According to r2SCAN+rVV10, an F atom (in F5W; bonded to W; accepting an H bond from O; one of 5 alike) of the adsorbed product of the step O-H* + WF6 → O-WF5* + HF on Si0.5Ge0.5(100), with OH on each dimer's Si and H on its Ge, on alternate sides of the row (coverage 0.82 per nm²) (remark: one random arrangement of the alloy; the product may have lower forms) has a r(F-W) of 1.89 angstrom, a hydrogen-bond distance to the H of the donor O–H group of 2.17 angstrom and a height relative to the topmost heavy atom of the surface before adsorption of 0.1 angstrom.